Simulation summary

| formula | space group | case | method | remark | result |
|---|---|---|---|---|---|
| hexagonal VN | #187 | V_N–F complex, F next to 6 V and 8 N, including the vacancy's formation, F taken from HF with release of H2, removed N referred to the pure element | PBEsol on rescaled r2SCAN geometries | not checked against measurements | solution energy without ZPE correction 3.53 eV; E$_{sol}$ incl. r2SCAN ZPE 3.50 eV |
| ZrSiO4 | I41/amd | vacancy of O next to interstitial H, charge +1, atom: O with 1 Si at 1.63 Å and 2 Zr at 2.04 to 2.29 Å, 4.2 Å from the defect | HSE06 ΔSCF on r2SCAN geometries | such values missed their lab check; the H fills the vacancy | O 1s core-level shift (CLS) referenced to the ideal bulk crystal 0.59 eV |
| zircon-type HfSiO$_4$ | - | Cu atom occupying a Hf lattice site | HSE06 | this method missed its lab check on levels | photoluminescence linewidth at room temperature for recombination of a valence-band hole with the defect in charge state -3 0.68 eV |
| Ti2CN | I41/amd | interstitial Na, an ordered alloy | optB86b-vdW on r2SCAN geometries | not checked against measurements | solution energy of Na relative to bulk Na 9.72 eV |
| cubic diamond (C) | - | Pt at a substitutional site, net spin 0 μB at charge 0 and 1 μB at charge -1, in a metastable form at charge -1 | r2SCAN | the spin is unsure; such values missed their lab check | emission bandwidth at 0 K for electron capture by a center of charge 0 0.16 eV; photoluminescence linewidth at 0 K for recombination of a valence-band hole with the defect in charge state -1 0.18 eV |
| a-In-Zn-O (cation ratio In:Zn = 1:2) | - | O atom (neighbours Zn at 2.05 Å (which has 4 O), Zn at 2.07 Å (4 O), Zn at 2.07 Å (5 O), In at 2.16 Å (5 O)), defect-free, quenched sample 6, 1 eV broadening, energy scale calibrated to ZnO's measured peak | r2SCAN with half a core hole | such values missed their lab check; a learned potential made the glass | X-ray absorption onset E$_{onset}$ at the O K edge (0.25 Mb criterion) 531.23 eV; centroid energy of the O K-edge absorption spectrum between 528 and 548 eV 538.64 eV; O K-edge XANES peak energy (peak 1 of 4) 534.5 eV; energy of the 2nd of 4 peaks in the O K-edge XANES 536.8 eV; O K-edge XANES peak position (peak 3 of 4) 543.4 eV; oxygen K-edge absorption peak energy (4th of 4 peaks) 547.4 eV |
| Mo(N(CH$_3$)$_2$)4* dissociation to Mo(N(CH$_3$)$_2$)3* + N(CH$_3$)$_2$* on the Si termination of Mo$_5$Si$_3$(110) | - | - | optB88-vdW//rev-vdW-DF2 | this method puts whole depositions too far uphill | reaction energy with each species adsorbed separately -1.40 eV |
| the reaction SiClN(CH3)2* → N(CH3)2* + SiCl* on Ni/Si-terminated NiSi(010) (axes b < a < c) | - | - | harmonic transition-state theory on RPBE//rev-vdW-DF2 | - | log10 of the rate constant of the forward reaction in s⁻¹ at 200 °C 11.1; log10 of the rate constant of the forward reaction in s⁻¹ at 300 °C 11.5; log10 of the rate constant of the forward reaction in s⁻¹ at 400 °C 11.8; log10(k$_{rev}$/s⁻¹) at 300 °C, per site at unit coverages 11.5 |